Computed values

| Formula | Symmetry | System | Method | Density of states N(E) averaged over approximately E_F ± 0.2 eV [states/eV per atom] |
|---|---|---|---|---|
| WTaAs3 | C2/m | (100) surface, 22.1 Å film | r2SCAN+SOC | 0.434 |